Relaxed structures from a DFT study of Al on Hf's site next to Zr on Hf's site in HfO2 (P21/c)

They can include metastable forms, forms that only their symmetry keeps from distorting, and reference structures, such as a clean host or a free molecule. Many lattices were held, and may come from another functional. Learned potentials proposed many of the starting structures, and made any amorphous part.

A supercell with the defect (1 Al, 46 Hf, 96 O and 1 Zr atoms, net moment 1 μB), relaxed in HSE06:
144
Lattice="-4.2489 10.3633 -5.2169 4.2489 10.3633 5.2169 11.0918 -5.1816 -5.2374" pbc="T T T"
Al 7.759 5.152 -8.644
O 6.27 6.403 -8.07
O 6.703 3.847 -7.702
O 6.646 8.982 -7.738
O 8.483 0.889 -7.053
O 8.474 6.006 -7.071
O 3.389 6.078 -7.054
O 8.493 11.229 -7.054
Hf 5.098 4.973 -6.776
Hf 5.092 10.128 -6.765
Hf 7.328 7.517 -6.364
Hf 7.308 2.368 -6.3
Hf 2.192 7.557 -6.307
O 8.979 -1.663 -6.02
O 3.911 3.477 -6.018
O 9.027 3.459 -6.016
O 9.025 8.631 -6.04
O -1.196 8.653 -6.01
O 3.898 8.654 -6.017
O 10.735 -3.733 -5.556
O 10.849 1.254 -5.35
O 10.852 6.437 -5.355
O 5.745 6.45 -5.389
O 5.748 11.628 -5.354
O 5.741 1.254 -5.338
O 0.622 6.446 -5.338
O 0.602 11.627 -5.327
O 10.851 11.647 -5.347
O 6.214 3.929 -5.106
O 1.104 9.117 -5.107
O 6.221 9.11 -5.126
O 8.051 6.883 -4.453
O 8.056 1.708 -4.423
O 2.947 6.886 -4.433
O -2.269 11.882 -4.379
O 2.927 12.082 -4.429
O 8.069 12.085 -4.443
Hf 9.803 -2.439 -4.174
Hf 4.663 7.992 -4.155
Hf 9.755 7.985 -4.154
Hf 4.652 2.804 -4.142
Hf 9.769 2.803 -4.143
Hf -0.488 8.015 -4.124
Hf -0.409 13.186 -4.121
Hf 4.652 13.173 -4.149
Hf 9.797 13.22 -4.147
Hf 6.894 0.196 -3.7
Hf 11.978 0.205 -3.718
Hf 1.752 5.41 -3.704
Hf 6.876 5.397 -3.708
Hf 11.99 5.395 -3.707
Hf 1.765 10.574 -3.696
Hf 6.882 10.591 -3.724
Hf 11.975 10.59 -3.709
Hf 6.874 15.765 -3.706
O 8.597 -0.897 -3.415
O 3.449 4.28 -3.389
O 8.584 4.3 -3.414
O -1.691 9.485 -3.393
O 3.471 9.481 -3.415
O 8.585 9.486 -3.425
O 8.573 14.649 -3.399
O 3.472 14.679 -3.419
O 5.312 1.327 -2.726
O 10.435 1.318 -2.741
O 0.193 6.526 -2.727
O 5.304 6.505 -2.748
O 10.409 6.516 -2.744
O 0.193 11.704 -2.726
O 5.308 11.697 -2.75
O 10.418 11.713 -2.733
O 5.309 16.878 -2.732
O 5.782 -1.339 -2.503
O 0.648 3.85 -2.516
O 5.773 3.843 -2.492
O 10.899 3.842 -2.509
O 0.656 9.037 -2.5
O 5.782 9.025 -2.507
O 10.892 9.036 -2.516
O 0.669 14.215 -2.509
O 5.779 14.214 -2.507
O 2.496 0.881 -1.781
O 7.623 0.867 -1.816
O 2.496 6.048 -1.816
O 7.618 6.06 -1.826
O 12.71 6.058 -1.839
O 2.501 11.235 -1.816
O 7.618 11.244 -1.833
O 2.498 16.437 -1.818
Hf 4.222 -0.211 -1.532
Hf 4.194 4.945 -1.525
Hf -0.915 4.969 -1.523
Hf 9.336 4.968 -1.54
Hf -0.899 10.141 -1.524
Hf 4.22 10.144 -1.537
Hf 9.328 10.152 -1.542
Hf -0.896 15.327 -1.519
Hf 4.219 15.338 -1.536
Hf 1.263 2.381 -1.155
Hf 6.45 2.366 -1.1
Hf 11.578 2.375 -1.092
Hf 1.321 7.554 -1.085
Hf 6.436 7.552 -1.101
Hf 11.555 7.566 -1.099
Hf 1.324 12.733 -1.085
Hf 6.448 12.743 -1.103
Zr 1.331 17.949 -1.077
O 8.15 3.468 -0.81
O 13.301 3.473 -0.813
O 3.037 8.645 -0.8
O 8.144 8.657 -0.807
O 3.032 13.837 -0.816
O 3.013 3.442 -0.741
O 4.883 11.623 -0.152
O 4.877 6.429 -0.13
O 9.981 6.443 -0.127
O 0.266 3.93 0.11
O 5.343 3.918 0.122
O 10.469 3.929 0.098
O 0.247 9.097 0.12
O 5.344 9.104 0.116
O 10.455 9.106 0.101
O 0.231 14.302 0.107
O 5.348 14.296 0.097
O 0.226 19.653 0.234
O 2.079 6.87 0.792
O 7.182 6.907 0.787
O 12.301 6.884 0.771
O 2.069 12.083 0.786
O 7.188 12.073 0.786
O 2.066 17.27 0.809
Hf 3.77 7.998 1.09
Hf 8.9 7.993 1.07
Hf 3.778 13.18 1.054
Hf 6.013 5.417 1.517
Hf 6.01 10.575 1.504
O 2.567 4.213 1.833
O 2.609 9.493 1.815
O 7.719 9.488 1.815
O 2.599 14.675 1.802
O 4.467 11.697 2.421
O 4.426 6.507 2.48
O 4.911 9.048 2.743
Hf 3.366 10.196 3.731
